Simulation summary

[PBEsol ΔSCF on r²SCAN+rVV10 geometries] Ir(111) (clean surface), surface Ir atom (bonded to 9 Ir, and to S of the adsorbate; 0.1 Å above the adsorbate-free surface's top heavy atom) beside intact adsorbed H2S, coverage 0.98 per nm² (remark: at best metastable, as a reacted form is lower): iridium 4f7/2 electron binding energy below the Fermi level after calibration against a single experimental peak = 60.67 eV, Ir 4f7/2 CLS relative to the substrate component = -0.14 eV